Simulation summary

* Ta2RuSi2 (P4/mbm): PET-OMat-S (machine-learned potential) lowest Γ-point phonon frequency excluding acoustic modes (imaginary reported as negative) 105.2 cm^-1
* Co4NiCu3 (R-3m), +0.5% equibiaxial strain in (10-10): GGA-PBEsol c 12.19 angstrom, theoretical density 9.330 g/cm^3, mean nearest-neighbour distance 2.471 angstrom, shortest Co–X distance (X in the first shell) 2.471 angstrom, d_max from Co to its first coordination shell 2.488 angstrom, lattice strain perpendicular to the (10-10) planes -0.424 %
* FePt2Ni (Pmmm): PBEsol+SOC net magnetic moment μ 0.98 μB/atom
* MgSn3PbSe5 (Cm), ε = +1% along [001], all other strain components zero: GGA-PBEsol energy difference ΔE with respect to the unstrained lattice 0.587 meV per atom, uniaxial normal stress (compression negative) 0.771 GPa
* LaFe2Ge (P63/mmc): GGA-PBEsol net magnetic moment μ 0.61 μB/atom
* Ba7AlBi2O2 (I4/mmm): MACE-MPA-0 (machine-learned potential) bulk modulus B 32 GPa
* Mg2Hg3ZnS6 (P3m1): HSE unit-cell parameter a 4.075 angstrom, c 19.93 angstrom, theoretical density 5.262 g/cm^3, mean nearest-neighbour distance 2.467 angstrom, shortest Hg–X distance (X in the first shell) 2.539 angstrom, d_max from Hg to its first coordination shell 2.555 angstrom
* V4W (I4/m): GGA-PBEsol (remark: without LO-TO splitting) maximum zone-center phonon frequency (no LO-TO splitting) 266 cm^-1
* YHfNO2 (I212121): r²SCAN+rVV10 hole effective mass (harmonic mean over directions) 1.028 m_0
* CeSn (P63/mmc): HSE density of states within about 0.2 eV of the Fermi energy 0.475 states/eV per atom, Fermi-surface average of v_F 2.628 10⁵ m/s
* TcPt3O6 (Cmmm), +1.5% equibiaxial strain in (010): rev-vdW-DF2 mean atomic volume 11.7 Å3/atom
* MgMn2Hg2Te5 (Imm2): GGA-PBEsol E_f -0.18 eV per atom
* Cu2ZnSiS3Te (Cc): B1WC (remark: doubtful: it includes the strain energy of another functional's geometry) relative energy taking the Cm atomic ordering with 50% unlike-species pairs as zero 23.47 meV per atom
* TiRuAl2 (F-43m), +2.25% biaxial strain in the (111) plane: HSE mean atomic volume 14.6 Å3/atom
* NbMo2SiC4 (P3m1), P3m1-ordered, unlike-pair fraction 30%: HSE (remark: doubtful: it includes the strain energy of another functional's geometry) relative energy taking the P3m1 atomic ordering with 20% unlike-species pairs as zero 12.20 meV per atom
* CdAl2B6 (P6/mmm): r²SCAN bulk modulus B 182 GPa
* In5Al3PSb7 (Pmm2): PET-OMAD-S (machine-learned potential) G_VRH 21.88 GPa, polycrystalline Young's modulus (Hill) 56.86 GPa, ν (Hill average) 0.299, empirically predicted hardness H_V 3.304 GPa, polycrystalline longitudinal sound velocity 3.858 km s⁻¹, v_t (polycrystal) 2.065 km s⁻¹
* UCd2O5 (C2/c), under biaxial strain of +3% in the (001) plane, other dimensions fixed: HSE calculated band gap E_g 3.89 eV
* YLu2Cu3 (P4/mmm): SevenNet-l3i5 (machine-learned potential) lowest Γ-point phonon frequency excluding acoustic modes (imaginary reported as negative) 44.69 cm^-1
* MnRhCoAl (P42/mmc): GGA-PBEsol mean atomic volume 12.3 Å3/atom
* Zr6In2N (P4/mmm), ε = +1% along [110], all other strain components zero: BEEF-vdW density of states within about 0.2 eV of the Fermi energy 1.032 states/eV per atom
* Pt6ZnSb (P4/mmm), +2.4% equibiaxial strain in (001): LDA density of states within about 0.2 eV of the Fermi energy 0.590 states/eV per atom
* CaZrPb2O6 (F-43m): r²SCAN median ħω of optical transitions 6.600 eV
* Sn3Ge12Si (R3m), -0.8% equibiaxial strain in (0001): vdW-DF calculated band gap E_g 0.00 eV